First-principles data

* betaII-lithium cobalt silicate: r2SCAN+U magnetization M 0.00 Bohr magnetons per atom
* Re$_{5}$WSc$_{3}$ (P6$_{3}$/mcm): r2SCAN meta-GGA density 13.29 g/cm³, E$_{hull}$ (compound itself excluded from the hull) -1 meV atom⁻¹, cohesion energy 6.74 eV atom⁻¹, density of states at the Fermi energy 0.51 per eV per atom
* HfTa$_{3}$C$_{3}$Bi$_{2}$ (P3m1): r2SCAN+rVV10 calculated band-gap energy 0.00 eV
* BiMg$_{2}$O$_{6}$As (Pnma): r2SCAN meta-GGA magnetization M 0.00 Bohr magnetons per atom
* ordered TiRu$_{2}$Sn$_{0.5}$Ge$_{0.5}$ (I4$_{1}$/amd): r2SCAN meta-GGA K$_{0}$ 236 GPa
* TaGeSb (P4/nmm): r2SCAN meta-GGA density 10.90 g/cm³, cohesion energy 5.00 eV atom⁻¹, density of states at the Fermi energy 0.286 per eV per atom
* scandium chromate (Fmm2): r2SCAN+rVV10 K$_{0}$ 33 GPa
* Sr$_{2}$CuAs$_{2}$O$_{8}$ (C2/m): DFT (PBEsol) heat of formation -1.89 eV atom⁻¹
* Ba6Ti4O13(O2) (Pm): HSE06 hybrid DFT calculated smallest direct band-gap energy E$_{g}$,dir 2.80 eV
* Ce$_{2}$Si$_{2}$S$_{7}$ (P$\bar{1}$): r2SCAN meta-GGA density 3.73 g/cm³, E$_{hull}$ (compound itself excluded from the hull) 40 meV atom⁻¹, cohesion energy 4.97 eV atom⁻¹
* LiGeSi$_{3}$As$_{4}$ (C2/m): r2SCAN+rVV10 magnetization M 0.00 Bohr magnetons per atom
* Ti$_{8}$Cd$_{4}$N$_{7}$ (P$\bar{3}$m1): r2SCAN meta-GGA heat of formation -1.46 eV atom⁻¹
* AlZnCuPt$_{4}$Li (P4/mmm): DFT (PBEsol) shear modulus μ 70 GPa, Young's modulus 186 GPa
* CuHf2CS2 (P3m1): r2SCAN meta-GGA atomic volume 15.7 Å³/atom
* Ir7PtB8Br (Pmmn): r2SCAN meta-GGA magnetization M 0.00 Bohr magnetons per atom
* (3 3 1) Th$_{2}$La$_{2}$O$_{7}$ surface (Fd$\bar{3}$m): r2SCAN+rVV10 surface energy γ 0.96 J m-2
* (0 0 1) ordered Ta$_{0.5}$Nb$_{0.5}$Au surface (P4mm), slab: large: r2SCAN meta-GGA H adsorption energy (r2SCAN) -0.32 eV, Cl adsorption energy (r2SCAN) -1.49 eV, E$_{ads}$(H) − E$_{ads}$(Cl) (r2SCAN) 1.17 eV
* ordered Cd$_{0.8}$Zn$_{0.2}$O (Cmc2$_{1}$), F$_{O}$: derived from HSE06, and from a hydrogen-like model (on r2SCAN+rVV10's band mass), and from the study of a defect (r2SCAN+rVV10, against HSE06's band edges) ionised-donor formation energy ΔE$_{f}$ at the CB minimum -1.28 eV
* (0 1 2) CoNbSi surface (Pnma), treated as non-magnetic: r2SCAN meta-GGA surface energy γ 2.92 J m-2
* PbCs$_{2}$S$_{3}$ (P$\bar{1}$): r2SCAN meta-GGA magnetization M 0.00 Bohr magnetons per atom
* RbTaP$_{2}$O$_{8}$ (P$\bar{3}$): r2SCAN meta-GGA density 4.01 g/cm³, E$_{hull}$ (compound itself excluded from the hull) -15 meV atom⁻¹, cohesion energy 5.86 eV atom⁻¹
* Sr$_{6}$Ge$_{2}$OS (P2$_{1}$/c): HSEsol atomic volume 28.7 Å³/atom
* (1 0 0) Al$_{2}$SiSe surface (Pna2$_{1}$): r2SCAN meta-GGA surface energy γ 0.71 J m-2
* MgNi4O5 (P63/mmc): r2SCAN+U magnetization M 0.00 Bohr magnetons per atom